DFT results

formula  symmetry  case  method  remark  result  lab value
P2 Ru2 Sr1  I4/mmm  neutral antisite Ru on the P sublattice, periodic cell with 25 atoms  GGA-PBEsol  -  average DOS within approximately ±0.4 eV of the Fermi level 0.623 states/eV per atom  -
Ag2 Ba1 Se2 Si1 Te2  Fmm2  (110) face, 7.3 Å thin film  PBEsol+SOC  -  IP 5.24 eV  -
Cs2MgZnTl2F8  Amm2  -  r²SCAN  doubtful  CBM effective mass 0.61 m0  -
Al1 Ga1 Ti3  Cm  -  GGA-PBEsol  -  volume per atom 15.8 Å³ per atom  -
Cs1 Mg1 Rb1 Sn1  Amm2  neutral antisite Mg on the Sn sublattice (site 1 of 2), periodic cell with 32 atoms  DD-r2SCANH  -  total spin magnetic moment of the cell 2 Bohr magnetons; largest single-site spin moment (m_max) 0.145 Bohr magnetons  -
Ba3 Ge2 In2  Immm  -  r2SCAN+SOC  -  average DOS within approximately ±0.2 eV of the Fermi level 0.364 states/eV per atom  -
Fe1 P1 Pd1  P4/nmm  -  HSE  -  average DOS within approximately ±0.2 eV of the Fermi level 0.483 states/eV per atom  -
Cl6 K2 S1  C2/m  (001) face, 11.1 Å thin film  LDA  -  CBM depth below vacuum 4.53 eV  -
perovskite SrFeO3  -  -  LDA  doubtful  average DOS within approximately ±0.4 eV of the Fermi level 0.309 states/eV per atom; spin polarization ratio near the Fermi energy -36.56 %  -
Pb3O4  P42/mbc  Au substituting for Pb (3-fold site), 1 in 12  vdW-DF-cx  -  calculated largest gap near E_F 0.989 eV; calculated energy separation between the highest filled and lowest empty states 0.000 eV  undoped Pb3O4 (P42/mbc): band gap 2.1 eV (diffuse reflectance spectroscopy)
HfGa2-type TiAl2  -  Mn substituting for Al (next to 6 Al and 6 Ti), 6.25% Mn substitution  GGA-PBEsol  -  lattice parameter along the a axis 3.914 angstrom; unit-cell parameter c 24.09 angstrom; average distance from the impurity site to the 12 nearest atoms 2.759 angstrom; volume change per atom -1.105 %  -
Ag5 Cu4  Fmmm  -  MEAM (force field)  -  volume per atom 14.6 Å³ per atom  -